Task: estimate the r2SCAN meta-GGA result for tetragonal BeZnS2 [P41212, no. 92].
Answer: ε_∞ (r2SCAN) 5.02

Task: estimate the r2SCAN meta-GGA result for orthorhombic AcYSe3 [Cmcm, no. 63].
Answer: ε_∞ (r2SCAN) 6.85

Q: What does r2SCAN meta-GGA give for orthorhombic Zn5S3F4 [C2221, no. 20]?
A: The ε_∞ (r2SCAN) is 4.13.

Q: What does r2SCAN meta-GGA give for tetragonal AlCsTe2 [I-42d, no. 122]?
A: The ε_∞ (r2SCAN) is 5.34.

Task: estimate the r2SCAN meta-GGA result for orthorhombic AgLiF4 [Cmc21, no. 36].
Answer: ε_∞ (r2SCAN) 3.03

Q: What does r2SCAN meta-GGA give for orthorhombic Si2CN4 [Aea2, no. 41]?
A: The ε_∞ (r2SCAN) is 3.34.

Task: estimate the r2SCAN meta-GGA result for monoclinic TiAlYCaO6 [Pc, no. 7].
Answer: ε_∞ (r2SCAN) 4.50

Q: What does r2SCAN meta-GGA give for tetragonal SnMg2PbAg4S8 [P-4, no. 81]?
A: The ε_∞ (r2SCAN) is 7.49.